LDA run on GeBi2Te4, sheet, two layers, parallel, Te over Te (remark: doubtful: so small a gap may close between the k-points) finished: calculated Eg = 0.02 eV
GW (G0W0@PBE) run on HfTiO4 (hafnium titanate) [No. 119], superlattice, 1/1 stacking finished: calculated Eg = 3.87 eV; vs experiment: HfTiO4 (orthorhombic, Pbcn): optical gap 3.42 eV (nanostructure, nanocrystalline sputtered film, allowed indirect transition, optical transmission)
PBEsol run on IrNiPtCu3 [P3m1], 1 + 1 superlattice finished: calculated Eg = 0.00 eV
LDA run on Sr2TiRuO6 [No. 123] finished: calculated Eg = 0.00 eV
LDA run on Ag3Au3In2 [P-6m2] finished: calculated Eg = 0.00 eV
LDA run on Bi2Se2Te, two-dimensional structure, parallel bilayer, Se-on-Se stacking finished: calculated Eg = 0.82 eV
PBE+D3(BJ) run on Sb2SSeTe, two-dimensional structure, parallel-stacked bilayer, Te on top of Sb finished: calculated Eg = 0.29 eV
PBEsol0 run on SiGeN2O [No. 8], superlattice, 2/2 stacking finished: calculated Eg = 5.43 eV